Calculated properties

PBEsol on HSE06 geometries gives Ga on As's site next to Te on As's site in zinc-blende GaAs (F-43m) (charge 0, spin 1/2, about Cs symmetry, nucleus: As with 4 Ga at 2.45 to 2.46 Å, 4.1 Å from the atom with the most spin, mean of 2 alike) (remark: the isotropic part lacks core polarization; in a test radical the isotropic part was over 25% off the all-electron value) an isotropic part of the ⁷⁵As hyperfine interaction of 20.9 MHz and a b(⁷⁵As) (anisotropic hf term, A∥ = a + 2b) of 13.0 MHz.